| Compound | Symmetry | System | Theory | Remark | Result | experiment |
|---|---|---|---|---|---|---|
| Au6Fe3Sr2 | R-3c, #167 | - | DFT (PBE) | - | maximum atom-resolved spin moment 2.680 μ_B | - |
| Co3Fe | P-6m2, #187 | - | r2SCAN meta-GGA | - | electronic density of states near the Fermi level (within about 0.4 eV) 0.942 states/eV per atom; spin polarization around the Fermi energy -72.86 %; maximum atom-resolved spin moment 2.784 μ_B | - |
| silver(I) carbonate (Ag2CO3) | P6_3/mmc, #194 | - | mBJ | - | calculated VBM–CBM gap 2.70 eV | Ag2CO3 (monoclinic, P21/m): band gap = 2.5 eV |
| ZnCdSSe | P3m1, #156 | -1% biaxial strain in the (0001) plane | DFT (PBE) | - | lattice parameter a 4.044 Å; unit-cell parameter c 6.865 Å; mass density 4.933 g/cm^3; mean nearest-neighbour distance 2.472 Å; shortest bond length from Zn to its first coordination sphere 2.436 Å; longest center-to-vertex distance in the Zn coordination polyhedron 2.472 Å | - |
| Sn2Ag3Ni3 | R3m, #160 | - | DFT-LDA | - | electronic density of states near the Fermi level (within about 0.2 eV) 0.490 states/eV per atom | - |
| Sc2In3AlN6 | Fmmm | Fmmm order with 50% unlike pairs | DFT (PBE) | - | calculated VBM–CBM gap 0.74 eV | - |
| MoCrB8 | C2/m | at 3 GPa | PET-OMat-S (machine-learned potential) | - | average volume per atom 7.9 Å3/atom | - |
| BiSbS3 | Cm | - | PBE+D3(BJ) | - | d_avg (S site to first-shell neighbours) 2.820 Å | - |
| bismuth telluride chloride (BiTeCl) | - | two-dimensional crystal | rSCAN | doubtful: it includes the strain energy of another functional's geometry | ΔH_f -0.50 eV atom⁻¹ | - |
| TiHfSi2O8 | I-4m2, #119 | - | SevenNet-0+D3(BJ) (machine-learned potential) | - | ΔH_f -3.07 eV atom⁻¹ | - |
| WNb3C2 | Cm, #8 | -0.5% uniaxial strain along [001] | r2SCAN meta-GGA | - | longest center-to-vertex distance in the C coordination polyhedron 2.204 Å; average strain perpendicular to the loading direction 0.129 % | - |
| VSi3C4 | P3m1, #156 | - | r2SCAN meta-GGA | - | net magnetic moment μ 0.10 Bohr magnetons per atom | - |